rutile VO2 (P42/mnm)
functional: LDA
average DOS within approximately ±0.2 eV of the Fermi level: 0.557 states/eV per atom
near-EF spin polarization: 78.85 %
highest spin magnetic moment among all atomic sites: 0.976 μB

bcc tantalum, C_i× defect, supercell of 32 atoms
functional: PBEsol
average DOS within approximately ±0.4 eV of the Fermi level: 1.102 states/eV per atom